Simulation summary

At the B2GP-PLYP-D3(BJ)//ωB97X-D3(BJ) level, gaseous MoCl5(thf)⁺ (singlet, cation of: pentachloro(tetrahydrofuran)molybdenum) shows a S–T gap E_triplet − E_singlet (without ZPVE) of 1.12 eV.